Simulation summary

crystal  symmetry  functional  calculated band gap [eV]
Fe9Co3Pt4  Pm-3m  r2SCAN  0.0